First-principles data

HSE06 hybrid DFT gives a substitutional Ag impurity (AgC) in C (space group #227) (uncharged, 3 unpaired e⁻) (remark: from a small supercell, whose images affect the defect strongly) a distance between Ag and its 4 nearest C neighbours of 1.88 Å and an Ag–C stretching force constant for the 4 nearest C neighbors of 24.8 eV/Å².